{"compound": "Rb2AgPS4", "space_group": "P-1", "method": "r2SCAN+rVV10", "mass per unit volume [g cm⁻³]": 3.41, "energy relative to the most stable decomposition products [meV atom⁻¹]": 0, "crystal binding energy relative to isolated atoms [eV/atom]": 3.48}
{"compound": "IrB2", "space_group": "Fm-3m", "method": "r2SCAN meta-GGA", "mass per unit volume [g cm⁻³]": 11.16, "energy relative to the most stable decomposition products [meV atom⁻¹]": 648, "crystal binding energy relative to isolated atoms [eV/atom]": 6.03, "DOS at the Fermi level [per eV per atom]": 0.37}
{"compound": "TlCr3O8", "space_group": "C2/m", "method": "r2SCAN meta-GGA", "mass per unit volume [g cm⁻³]": 4.45, "crystal binding energy relative to isolated atoms [eV/atom]": 4.82}
{"compound": "ZrNiBe2", "space_group": "R-3m", "method": "r2SCAN meta-GGA", "mass per unit volume [g cm⁻³]": 5.75, "energy relative to the most stable decomposition products [meV atom⁻¹]": 60, "crystal binding energy relative to isolated atoms [eV/atom]": 4.80, "DOS at the Fermi level [per eV per atom]": 0.49}
{"compound": "ZrI4", "space_group": "C2/c", "method": "r2SCAN+rVV10", "mass per unit volume [g cm⁻³]": 4.88, "energy relative to the most stable decomposition products [meV atom⁻¹]": -124, "crystal binding energy relative to isolated atoms [eV/atom]": 3.42, "lab value": "ZrI4 (phase not stated): density 4.85 g/cm³ (cubic), cohesive energy 3.13 eV per atom (heats of formation)"}
{"compound": "CrN", "space_group": "P42/mmc", "method": "r2SCAN meta-GGA", "mass per unit volume [g cm⁻³]": 5.09, "energy relative to the most stable decomposition products [meV atom⁻¹]": 671, "crystal binding energy relative to isolated atoms [eV/atom]": 4.33, "DOS at the Fermi level [per eV per atom]": 0.93, "lab value": "CrN (NaCl type, Fm-3m): cohesive energy 5.14 eV per atom; CrN (fcc, Fm-3m): density 6.12 g/cm³"}
{"compound": "BAsO4", "space_group": "C2221", "method": "r2SCAN meta-GGA", "mass per unit volume [g cm⁻³]": 3.74, "energy relative to the most stable decomposition products [meV atom⁻¹]": 20, "lab value": "BAsO4 (phase not stated): density 3.64 g/cm³ (tetragonal)"}
{"compound": "KAs(N3)", "space_group": "P-42m", "method": "r2SCAN+rVV10", "mass per unit volume [g cm⁻³]": 2.49, "energy relative to the most stable decomposition products [meV atom⁻¹]": 246, "crystal binding energy relative to isolated atoms [eV/atom]": 3.69}
{"compound": "Hf3Ni3Pb2Bi", "space_group": "Imm2", "method": "r2SCAN meta-GGA", "mass per unit volume [g cm⁻³]": 12.56, "crystal binding energy relative to isolated atoms [eV/atom]": 4.92, "DOS at the Fermi level [per eV per atom]": 0.30}
{"compound": "K3SbS4", "space_group": "I-43m", "method": "r2SCAN meta-GGA", "mass per unit volume [g cm⁻³]": 2.62, "energy relative to the most stable decomposition products [meV atom⁻¹]": 7, "crystal binding energy relative to isolated atoms [eV/atom]": 3.18}
{"compound": "KNiRuO4", "space_group": "P2_1/m", "method": "r2SCAN+U", "mass per unit volume [g cm⁻³]": 4.47, "energy relative to the most stable decomposition products [meV atom⁻¹]": 19, "DOS at the Fermi level [per eV per atom]": 0.06}
{"compound": "KZn4P3", "space_group": "P4/mmm", "method": "r2SCAN+rVV10", "mass per unit volume [g cm⁻³]": 4.16, "energy relative to the most stable decomposition products [meV atom⁻¹]": 10, "crystal binding energy relative to isolated atoms [eV/atom]": 2.67}
{"compound": "Cs2PdBiP", "space_group": "Ama2", "method": "r2SCAN meta-GGA", "mass per unit volume [g cm⁻³]": 5.45, "energy relative to the most stable decomposition products [meV atom⁻¹]": 36, "crystal binding energy relative to isolated atoms [eV/atom]": 2.77}
{"compound": "VOs2Be", "space_group": "Fm-3m", "method": "r2SCAN meta-GGA", "mass per unit volume [g cm⁻³]": 14.74, "crystal binding energy relative to isolated atoms [eV/atom]": 6.49, "DOS at the Fermi level [per eV per atom]": 0.49}
{"compound": "ZnNiMn3O8", "space_group": "P1", "method": "DFT (PBE)", "mass per unit volume [g cm⁻³]": 5.28, "energy relative to the most stable decomposition products [meV atom⁻¹]": 28, "crystal binding energy relative to isolated atoms [eV/atom]": 4.77}
{"compound": "NbBr4", "space_group": "Cc", "method": "r2SCAN+rVV10", "mass per unit volume [g cm⁻³]": 4.86, "energy relative to the most stable decomposition products [meV atom⁻¹]": 45, "crystal binding energy relative to isolated atoms [eV/atom]": 3.55, "lab value": "NbBr4 (phase not stated): density 4.72 g/cm³"}
{"compound": "Co2ICl3", "space_group": "C2", "method": "r2SCAN+U+rVV10", "mass per unit volume [g cm⁻³]": 3.48, "energy relative to the most stable decomposition products [meV atom⁻¹]": 66}
{"compound": "La2O2Te", "space_group": "I4/mmm", "method": "DFT (PBE)", "mass per unit volume [g cm⁻³]": 6.42, "crystal binding energy relative to isolated atoms [eV/atom]": 6.43}
{"compound": "Pu3Ru2Tl", "space_group": "P4/mmm", "method": "DFT (PBE)", "mass per unit volume [g cm⁻³]": 14.34, "energy relative to the most stable decomposition products [meV atom⁻¹]": 7, "crystal binding energy relative to isolated atoms [eV/atom]": 4.38, "DOS at the Fermi level [per eV per atom]": 2.68}
{"compound": "Hg3O2Cl2", "space_group": "P-1", "method": "r2SCAN+rVV10", "mass per unit volume [g cm⁻³]": 8.07, "energy relative to the most stable decomposition products [meV atom⁻¹]": 53, "crystal binding energy relative to isolated atoms [eV/atom]": 2.09, "lab value": "Hg3O2Cl2 (monoclinic, P21/c): density 8.53 g/cm³ (black form)"}
{"compound": "Mg2TaN3", "space_group": "Cc", "method": "r2SCAN meta-GGA", "mass per unit volume [g cm⁻³]": 7.23, "crystal binding energy relative to isolated atoms [eV/atom]": 5.60}
{"compound": "ZrOsGa", "space_group": "P-62m", "method": "DFT (PBE)", "mass per unit volume [g cm⁻³]": 11.27, "crystal binding energy relative to isolated atoms [eV/atom]": 6.20, "DOS at the Fermi level [per eV per atom]": 0.82}
{"compound": "CaCl2", "space_group": "R-3m", "method": "r2SCAN meta-GGA", "mass per unit volume [g cm⁻³]": 2.12, "energy relative to the most stable decomposition products [meV atom⁻¹]": 19, "crystal binding energy relative to isolated atoms [eV/atom]": 4.28, "lab value": "CaCl2 (Pnnm): density 2.15 g/cm³ (given as specific gravity), cohesive energy 290 kcal/mol (total bonding energy per mole of formula units)"}
{"compound": "MoRhP", "space_group": "Pnma", "method": "r2SCAN meta-GGA", "mass per unit volume [g cm⁻³]": 9.39, "energy relative to the most stable decomposition products [meV atom⁻¹]": 16, "crystal binding energy relative to isolated atoms [eV/atom]": 5.46, "DOS at the Fermi level [per eV per atom]": 0.34}
{"compound": "Rb2CoSe2F", "space_group": "P-3m1", "method": "r2SCAN+rVV10", "mass per unit volume [g cm⁻³]": 5.18, "energy relative to the most stable decomposition products [meV atom⁻¹]": 63, "crystal binding energy relative to isolated atoms [eV/atom]": 3.57}
{"compound": "KNa2AuO2", "space_group": "Ibam", "method": "r2SCAN meta-GGA", "mass per unit volume [g cm⁻³]": 5.30, "crystal binding energy relative to isolated atoms [eV/atom]": 3.17}
{"compound": "CrBS3", "space_group": "R-3c", "method": "DFT (PBE)", "mass per unit volume [g cm⁻³]": 3.29, "energy relative to the most stable decomposition products [meV atom⁻¹]": 131, "crystal binding energy relative to isolated atoms [eV/atom]": 4.36}
{"compound": "CsCl-type CuBe", "method": "r2SCAN meta-GGA", "mass per unit volume [g cm⁻³]": 6.31, "crystal binding energy relative to isolated atoms [eV/atom]": 3.96, "DOS at the Fermi level [per eV per atom]": 0.23}
{"compound": "CaTiGeO5", "space_group": "C2/c", "method": "r2SCAN meta-GGA", "mass per unit volume [g cm⁻³]": 4.13, "energy relative to the most stable decomposition products [meV atom⁻¹]": -20, "crystal binding energy relative to isolated atoms [eV/atom]": 5.97}
{"compound": "Cs2Pt3Se4", "space_group": "Fmmm", "method": "r2SCAN meta-GGA", "mass per unit volume [g cm⁻³]": 7.19, "energy relative to the most stable decomposition products [meV atom⁻¹]": -18, "crystal binding energy relative to isolated atoms [eV/atom]": 4.01}
{"compound": "HfOs2IrB", "space_group": "P4/mmm", "method": "r2SCAN meta-GGA", "mass per unit volume [g cm⁻³]": 18.15, "energy relative to the most stable decomposition products [meV atom⁻¹]": 122, "crystal binding energy relative to isolated atoms [eV/atom]": 7.68, "DOS at the Fermi level [per eV per atom]": 0.21}
{"compound": "Ta3Fe2Si3C", "space_group": "P6_3/mcm", "system": "no spin", "method": "DFT (PBE)", "mass per unit volume [g cm⁻³]": 10.77, "crystal binding energy relative to isolated atoms [eV/atom]": 6.66, "DOS at the Fermi level [per eV per atom]": 0.94}